Simulation summary

crystal  space group  functional  remark  relative energy E_rel (reference: I4̄2d structure) [meV per atom]
CuInSe2  P3m1  DFT-LDA  doubtful: it includes the strain energy of another functional's geometry  64.67
tetragonal germanium disulfide  P4₂/nmc  rev-vdW-DF2  -  24.30
tetragonal silicon diselenide  I4/mcm  rev-vdW-DF2  -  37.04